{"formula": "shorted FeCAP made of (001)-oriented Pca21 Hf₀.₅Zr₀.₅O₂ and (111)-oriented, titanium-terminated TiN electrodes", "case": "8 cation planes thick, ordered alloy, rock-salt TiN strained to fit the film, abrupt single-domain model, polarization counted from cubic fluorite, polarized from bottom to top, with one O vacancy between cation planes 1 and 2 from the bottom, on a site that is fourfold in the bulk, one per 79 Å², neutral cell, planes counted from the interface that the polarization points away from", "xc": "r2SCAN+rVV10", "remark": "not checked against measurements; the film became distorted at an interface", "cation–anion polar displacement along the film normal in cation plane 2 [angstrom]": 0.25, "cation–anion polar displacement along the film normal in cation plane 3 [angstrom]": 0.26, "cation–anion polar displacement along the film normal in cation plane 4 [angstrom]": 0.26, "cation–anion polar displacement along the film normal in cation plane 5 [angstrom]": 0.26, "cation–anion polar displacement along the film normal in cation plane 6 [angstrom]": 0.26, "cation–anion polar displacement along the film normal in cation plane 7 [angstrom]": 0.18}
{"formula": "a shorted capacitor of polar (Pca21) Hf0.5Zr0.5O2 (001) between Si-ended CoSi2(001) electrodes", "case": "8 cation planes thick, ordered alloy, fluorite-type CoSi2 strained to fit the film, abrupt single-domain model, polarization counted from cubic fluorite, with 1 O removed for each outermost cation at its top interface, polarized away from the top interface, planes counted from the interface that the polarization points away from", "xc": "r2SCAN+rVV10", "remark": "not checked against measurements; the electrode is strained by up to 5.1%", "cation–anion polar displacement along the film normal in cation plane 2 [angstrom]": 0.28, "cation–anion polar displacement along the film normal in cation plane 3 [angstrom]": 0.29, "cation–anion polar displacement along the film normal in cation plane 4 [angstrom]": 0.29, "cation–anion polar displacement along the film normal in cation plane 5 [angstrom]": 0.29, "cation–anion polar displacement along the film normal in cation plane 6 [angstrom]": 0.30, "cation–anion polar displacement along the film normal in cation plane 7 [angstrom]": 0.29}